HSE06 at r²SCAN's lattice run on beta-Ga2O3 (space group C2/m), C on O's site next to Si on Ga's site, charge 0, at a 3-fold site of O and a 4-fold site of Ga, C1 symmetry, local vibrational mode: the 2nd highest of 4 (remark: its lab check passed, but had no case like this; may lie within the host's longitudinal optical band) finished: harmonic vibrational wavenumber = 853 cm-1
rev-vdW-DF2 run on hydroxylated MgO(111), with 13.1 bridging OH per nm², band of the O-H stretch of hydrogen-bonded OH bonded to three Mg (the lower in wavenumber of 2 such; one mode per cell) at the reacting site after the step O-H* + Hf(NMe2)4 → O-Hf(NMe2)3* + HNMe2, 0.9 nm² cell (remark: such values missed their lab check in r2SCAN+rVV10; the product may have lower forms) finished: ω_harm = 3304 cm-1
DFT-r2SCAN run on 4H-SiC, boron replacing silicon neighboring magnesium replacing silicon, 4H polytype, charge -2, C1 symmetry, local vibrational mode: the 3rd highest of 3, mostly of atoms other than the defect's B, in a phonon gap (remark: its lab check passed, but had no case like this) finished: harmonic vibrational wavenumber = 660 cm-1, ω_harm (defect B: ¹¹B → ¹⁰B) = 662 cm-1
HSE06 at r²SCAN's lattice run on alpha-GaN, indium replacing gallium neighboring interstitial beryllium, charge +2, Cs symmetry, local vibrational mode: the 2nd highest of 5 finished: harmonic vibrational wavenumber = 842 cm-1